1. cubic LiTiPtAl (space group F-43m): PBE0 theoretical min. direct gap 2.851 eV
2. monoclinic RbAg2AuS2 (space group C2/m): WC theoretical energy band gap 1.58 eV
3. triclinic InSeH (space group P-1): rVV10 density of states N(E) averaged over approximately EF ± 0.2 eV 0.236 states/eV per atom
4. orthorhombic RhPtZnSn (space group Pmmm): r²SCAN+D3(BJ)-ATM density of states N(E) averaged over approximately EF ± 0.2 eV 0.262 states/eV per atom
5. rhombohedral Y2LuAlO6 (space group R-3), (10-10) biaxial strain, ε = -1%: r2SCAN lowest zone-center optical phonon frequency (negative if imaginary) 138.2 cm^-1, orientationally averaged electronic relative permittivity εr,∞ 4.011, long-wavelength refractive index n∞ averaged over polarisation directions 2.003
6. Hg2Te2Se3S (space group Cm), +1.5% biaxial strain in the (001) plane: HSE06+D3(BJ) lowest zone-center optical phonon frequency (negative if imaginary) -78.45 cm^-1
7. orthorhombic VNi (space group Cmmm), fixed VRh cell: r2SCAN (remark: without LO-TO splitting) highest-frequency Γ mode without LO–TO splitting 247 cm^-1
8. trigonal Ca2ScS3 (space group P-3m1): HSE06 formation energy -2.19 eV per atom